Calculated properties

An O atom (bonded to 3 In and 2 Ga; 3.26 Å from the defect) at an O vacancy holding one H (charge -1; as H on metal; the missing O was bonded to 2 In and 2 Ga; nearest metals In at 1.9 Å, Ga at 1.9 Å, Ga at 2.1 Å, In at 2.6 Å and Ga at 3.5 Å) in amorphous In-Ga oxide (In:Ga = 2:1) was studied in r²SCAN (remark: not checked against measurements; a learned potential made the glass; metals trap two of the electrons, and in HSE06 such forms are almost never as stable as charge +1; without the cell's charged background, about 0.2 eV higher per unit of positive charge; with the core hole its sign may differ), where its initial-state O 1s core-level shift (CLS) from the mean O binding energy in the defect-free film equals 0.02 eV and its defect-induced initial-state shift in the O 1s binding energy of the same atom equals -0.10 eV.

An O atom (bonded to 1 In and 3 Zn; 3.01 Å from the defect) at an O vacancy holding two H (charge 0; as two H on metals; the missing O was bonded to 4 Zn; nearest metals Zn at 1.7 Å, Zn at 2.0 Å, Zn at 2.5 Å, Zn at 3.1 Å and Zn at 3.4 Å) in amorphous InZnO_x (In/Zn = 1/3) was studied in r²SCAN (remark: not checked against measurements; a learned potential made the glass; includes a lasting rearrangement of the glass; with the core hole its sign may differ), where its initial-state O 1s core-level shift (CLS) from the mean O binding energy in the defect-free film equals 0.28 eV and its defect-induced initial-state shift in the O 1s binding energy of the same atom equals -0.13 eV.